optB88-vdW//r2SCAN+rVV10 run on a-SiO2 with an OH site density of 4.1 sites/nm², reaction [C2H3O2]* + HfCpCl3 → Cl* + [C2H3O2]Hf(C5H5)Cl2 (HfCpCl3 = trichloro(cyclopentadienyl)hafnium) at a full inhibitor layer of acetic acid (bound by AcOH + OH* → C2H3O2* + H2O; 3.4 per nm²), less one molecule per cell,, in-plane cell area 1.45 nm² (remark: not checked against measurements; one patch of a glass that a learned potential made; the slab has a lower form) finished: energy change of reaction from isolated reactants to adsorbed products = -0.80 eV, reaction energy between isolated reactants and isolated products = 0.36 eV
RPBE//rev-vdW-DF2 run on surface reaction CCHCHCCCH2CC* + O* ⟶ CCHCHCCCHCC* + OH* on the Ir(211) slab (remark: not checked against measurements) finished: ΔEr (each adsorbed species calculated separately) = 0.51 eV
rev-vdW-DF2//r2SCAN+rVV10 run on amorphous MoO3 with 4.1 OH per nm² (a model of molybdenum's native oxide), reaction Mo(NMe2)4 → Mo(NMe2)3* + NMe2* (with one of the surface's O pulled off it and onto the Mo; Mo(NMe2)4 = tetrakis(dimethylamido)molybdenum), 1.46 nm² cell (remark: not checked against measurements; one patch of a glass that a learned potential made) finished: energy change of reaction from isolated reactants to adsorbed products = -3.46 eV
ωB97M-V//r2SCAN+rVV10 run on a-HfO2 with an OH site density of 6.7 sites/nm², reaction Hf(NMe2)4 → HfC8H24N4(H)* (in which the surface's O-H bond parts, with what it took from the surface in brackets; Hf(NMe2)4 = tetrakis(dimethylamido)hafnium) at a full inhibitor layer of (diethylamino)trimethylsilane (bound by SiMe3(NEt2) + H* → SiC3H9* + C4H11N; 2.5 per nm²), in-plane cell area 1.19 nm² (remark: not checked against measurements; a product has no bond to the surface, and might desorb; one patch of a glass that a learned potential made) finished: energy change of reaction from isolated reactants to adsorbed products = -0.88 eV
optB88-vdW//rev-vdW-DF2 run on reaction cyclo[C(CH2CH3)CH2CH2CHCH]* → EtCpH* + H* on Rh(211), EtCpH: 1-ethylcyclopentadiene (remark: not checked against measurements) finished: ΔEr (each adsorbed species calculated separately) = -0.45 eV
r2SCAN+rVV10//rev-vdW-DF2 run on the reaction CCHCH2CCCH2CH2CHO* + O* → CCHCH2CCCH2CH2CO* + OH* on Ru(0001) (remark: not checked against measurements) finished: ΔEr (each adsorbed species calculated separately) = 0.26 eV
RPBE//r2SCAN+rVV10 run on adsorbate-free Si(001)-(2×1), reaction PH3(g) → PH2* + H* (dissociative adsorption) at neighbouring atoms of two dimers in one row (bare Ge and bare Ge), in-plane supercell area 2.36 nm² (remark: not checked against measurements; the path was followed in a higher electronic state) finished: reaction energy with the separated reactants as the zero of energy, to the product = -0.65 eV
RPBE//rev-vdW-DF2 run on dissociation step TiBr(a) → Ti(a) + Br(a) on TiAl(110) (γ phase, Al termination) (remark: this method puts whole depositions too far uphill) finished: ΔEr (each adsorbed species calculated separately) = 0.90 eV
rev-vdW-DF2//r2SCAN+rVV10 run on clean (111) surface of copper, reaction [C4H10O3P]* + MoO2Cl2 → Cl* + [C4H10O3P]MoO2Cl* at a full inhibitor layer of butylphosphonic acid (bound by BuPO3H2 → PC4H10O3* + ½ H2; 5.4 per nm²), in-plane cell area 1.48 nm² (remark: not checked against measurements; a chelated product may be lower) finished: energy change of reaction from isolated reactants to adsorbed products = -0.15 eV
HSE06-D3(BJ)//r2SCAN+rVV10 run on otherwise clean Si (001)-2×1 surface with +3.0% in-plane lattice strain, reaction Cl* + H* → HCl(g) (recombinative desorption) at neighbouring atoms of two dimers in one row (Si-Cl and Si-H), in-plane supercell area 2.51 nm² (remark: not checked against measurements; a bare dimer is flat rather than buckled in some state; on this stretched face a flat dimer may be lower) finished: net reaction energy to the desorbed, separated products = 2.81 eV, reaction energy with products still adsorbed = 2.39 eV, energy of desorption of the gaseous product = 0.42 eV
optB88-vdW//rev-vdW-DF2 run on surface reaction H2O* + Cl* ⟶ HCl* + OH* on the Ni/Si-terminated NiSi(111) slab (remark: not checked against measurements) finished: ΔEr (each adsorbed species calculated separately) = 0.42 eV
RPBE//rev-vdW-DF2 run on elementary step AlH(CH3)2Cl* → AlH(CH3)Cl* + CH3* on Al3Sc(111) with mixed Al/Sc termination (remark: this method puts whole depositions too far uphill) finished: ΔEr (each adsorbed species calculated separately) = 0.10 eV
rev-vdW-DF2 run on the reaction SiHI2* → SiI2* + H* on Si-terminated ZrSi2(021) (axes c < a < b) (remark: not checked against measurements) finished: ΔEr (each adsorbed species calculated separately) = -0.45 eV
rev-vdW-DF2//r2SCAN+rVV10 run on amorphous Si3N4 with 4.3 NH2 and 4.3 NH per 100 Å² of surface, reaction [C6H5S]* + MoCl5 → Cl* + [C6H5S]MoCl4 at a full inhibitor layer of benzenethiol (bound by PhSH + NH2* → C6H5S* + NH3; 3.4 per nm²), less one molecule per cell,, in-plane cell area 1.16 nm² (remark: not checked against measurements; its edge-sharing tetrahedra may be unusually reactive; its electronic state is in doubt; one patch of a glass that a learned potential made; the slab has a lower form) finished: energy change of reaction from isolated reactants to adsorbed products = -1.37 eV
rev-vdW-DF2//r2SCAN+rVV10 run on a-Ta2O5 with an OH site density of 4.7 sites/nm², reaction [C2H5O]* + Hf(NMe2)4 → NMe2* + [C2H5O]Hf(NMe2)3 (Hf(NMe2)4 = tetrakis(dimethylamido)hafnium) at a full inhibitor layer of ethanol (bound by EtOH + OH* → C2H5O* + H2O; 4.7 per nm²), less one molecule per cell,, in-plane cell area 1.27 nm² (remark: not checked against measurements; one patch of a glass that a learned potential made; the slab has a lower form) finished: reaction energy between isolated reactants and isolated products = -0.15 eV
r2SCAN+rVV10 run on Cu2O(100) surface bearing 5.6 bridging OH groups per nm², representing the native oxide of copper, reaction [C2H3O2]* + MoCl5 → Cl* + [C2H3O2]MoCl4* at a full inhibitor layer of acetic acid (bound by AcOH + OH* → C2H3O2* + H2O; 5.6 per nm²), in-plane cell area 1.43 nm² (remark: not checked against measurements) finished: energy change of reaction from isolated reactants to adsorbed products = -1.35 eV
rev-vdW-DF2 run on reaction Co(EtCp)* → Co(cyclo[C(CHCH3)CHCHCHCH])* + H* on Al/Co-terminated CoAl(110) (remark: this method puts whole depositions too far uphill; the program warned about an electronic state) finished: ΔEr (each adsorbed species calculated separately) = -0.25 eV
RPBE//r2SCAN+rVV10 run on clean (111) surface of platinum, reaction MoCp2H2 → C10H11Mo* + H* (by C-H scission; MoCp2H2 = bis(cyclopentadienyl)dihydridomolybdenum), in-plane cell area 1.07 nm² (remark: not checked against measurements; its electronic state is in doubt) finished: energy change of reaction from isolated reactants to adsorbed products = -1.05 eV
RPBE//rev-vdW-DF2 run on the reaction Mo(HF)NF4* → MoNF4* + HF* on Mo/N-terminated β-Mo2N(001) (remark: this method puts whole depositions too far uphill) finished: ΔEr (each adsorbed species calculated separately) = -1.69 eV
optB88-vdW//rev-vdW-DF2 run on Al(CH3)2Cl2(ads) → Al(CH3)2Cl(ads) + Cl(ads) on Al-terminated Al3Ti(110) (remark: this method puts whole depositions too far uphill; an adsorbate has partly split) finished: ΔEr (each adsorbed species calculated separately) = 0.26 eV
RPBE//r2SCAN+rVV10 run on hydrogen-covered germanium (111) surface, reaction SnH4(g) + H* → SnH3* + H2(g) (exchange with a surface group; the two bonds swap partners) at a surface Ge atom, in-plane supercell area 1.25 nm² (remark: not checked against measurements; other bonds change too; the product isn't quite the equation's) finished: energy of the separated products relative to the separated reactants = 0.56 eV, energy change from separated reactants to products still adsorbed on the surface = 0.56 eV, energy of desorption of the gaseous product = 0.00 eV
rev-vdW-DF2//r2SCAN+rVV10 run on clean (110) surface of molybdenum, reaction [O]* + Mo(NtBu)2(NMe2)2 → NMe2* + [O]Mo(NtBu)2(NMe2) (Mo(NtBu)2(NMe2)2 = bis(tert-butylimido)bis(dimethylamido)molybdenum) at a full inhibitor layer of acetic acid (bound by AcOH → C2H3O* + O* + ½ H2; 3.9 per nm²), in-plane cell area 1.54 nm² (remark: not checked against measurements) finished: reaction energy between isolated reactants and isolated products = 2.67 eV
optB88-vdW//rev-vdW-DF2 run on CH3CCH3(ads) → CH3CCH2(ads) + H(ads) on Si-terminated NiSi2(111) (remark: not checked against measurements) finished: ΔEr (each adsorbed species calculated separately) = -0.32 eV
r2SCAN+rVV10 run on clean (110) surface of tungsten, reaction Hf(NO3)4 → HfN4O12* (with its ring open) at a full inhibitor layer of bis(dimethylamino)dimethylsilane (bound by SiMe2(NMe2)2 → SiC4H12N* + C2H6N*; 1.3 per nm²), in-plane cell area 1.48 nm² (remark: not checked against measurements; a product has no bond to the surface, and might desorb; other bonds change too) finished: energy change of reaction from isolated reactants to adsorbed products = -10.30 eV
PBE0-D3(BJ) on r2SCAN+rVV10 geometries run on Zn2SiO4 with an amorphous structure, reaction Zn-O + H2O → Zn-OH + H-O of one molecule with one Zn-O bond, typical-bond average, N = 3 (remark: the same calculation in r2SCAN+rVV10 missed its lab check on reaction energies; a learned potential made the glass; the search is unsure in glasses with a metal; many such bonds gave no path; at some sites the attacked bond doesn't fully break; at some sites it includes a lasting rearrangement of the glass) finished: reaction energy ΔE referenced to the isolated molecule and the bare glass, negative if favorable = 0.38 eV
rev-vdW-DF2 run on dissociation of adsorbed cyclo[CH(SiH2)CHCHCHCH] into adsorbed Cp and adsorbed SiH2 on Si-terminated C54-TiSi2(111) (remark: not checked against measurements; the surface itself rearranges) finished: ΔEr (each adsorbed species calculated separately) = -0.32 eV
r2SCAN+rVV10//rev-vdW-DF2 run on surface reaction CH2C(CH2)NCCHN(a) → CH2C(CH2)NC(a) + HCN(a) over Ni-terminated Ni2Si(100) (δ phase, axes b < a < c) (remark: not checked against measurements) finished: ΔEr (each adsorbed species calculated separately) = 0.15 eV
RPBE//rev-vdW-DF2 run on CH3CH2CH3(ads) → CH3CH2CH2(ads) + H(ads) on Si-terminated Mo3Si(110) (remark: not checked against measurements) finished: ΔEr (each adsorbed species calculated separately) = 0.48 eV
optB88-vdW//r2SCAN+rVV10 run on a-TiO2 with an OH site density of 4.1 sites/nm², reaction O-H* + HfCl4 → O-HfCl3* + HCl at a full inhibitor layer of butylphosphonic acid (bound by BuPO3H2 + OH* → PC4H10O3* + H2O; 3.4 per nm²), in-plane cell area 1.46 nm² (remark: not checked against measurements; a surface atom is drawn up, over an unknown barrier; one patch of a glass that a learned potential made; other bonds change too) finished: reaction energy between isolated reactants and isolated products = 0.86 eV
RPBE//rev-vdW-DF2 run on dissociation of adsorbed CH2NCH2CH2N into adsorbed CHNCH2CH2N and H on the Al/Ni-terminated NiAl(110) surface (remark: not checked against measurements) finished: ΔEr (each adsorbed species calculated separately) = 0.04 eV
RPBE//rev-vdW-DF2 run on reaction IrCp(CO)* → Ir(CO)* + (Cp)* on Al/Ir-terminated IrAl(110) (remark: this method puts whole depositions too far uphill) finished: ΔEr (each adsorbed species calculated separately) = 0.67 eV
r2SCAN+rVV10//rev-vdW-DF2 run on formation of Rh(CH2CHCH2)2* and CH3CHCH2* from Rh(CH2CHCH2)3* and H* on the Si-terminated (011) facet of MnP-type RhSi (b < a < c setting) (remark: this method puts whole depositions too far uphill) finished: ΔEr (each adsorbed species calculated separately) = -2.39 eV